Compound & Symmetry & System & Functional & Seebeck coefficient at 300 K (doping 1e+18 per cm³) [μV/K] & Seebeck coefficient at 300 K (doping 1e+19 per cm³) [μV/K] & Seebeck coefficient at 300 K (doping 1e+20 per cm³) [μV/K] & Seebeck coefficient at 300 K (doping 1e+21 per cm³) [μV/K] \\
\hline
BaP2SrZn & Cmc2_1 & hole carriers & HSE06 + SOC & 418 & 232 & 118 & 46 \\
cubic HfBa$_{6}$O$_{8}$ & Fm$\bar{3}$m, no. 225 & electron transport & r2SCAN + SOC & -431 & -239 & -84 & -50 \\
monoclinic Bi$_{3}$LaS$_{6}$ & P2$_{1}$/m, no. 11 & hole transport & HSE06 + SOC & 606 & 409 & 219 & 57 \\
Ag2BO2F & Cmcm & electrons & HSE06 + SOC & -463 & -268 & -102 & -24 \\